First-principles data

formula, space group, system, functional, lattice thermal conductivity within one 100 nm grain (a) [W/(m K)], lattice thermal conductivity within one 100 nm grain (b) [W/(m K)], lattice thermal conductivity within one 100 nm grain (c) [W/(m K)]
Ba2MnSe3, Pnma, evaluated at temperature T = 300 K, r2SCAN+rVV10, 1.2, 2.1, 1.0
TbMoO4F, P21/c, evaluated at temperature T = 300 K, DFT (r2SCAN), 1.9, 1.5, 2.2
Ca2MnWO6, R3, at 300 K, r2SCAN+U, 3.0, 3.0, 2.4
GaCrF6, R-3, at 300 K, r2SCAN+U, 8.1, 8.1, 12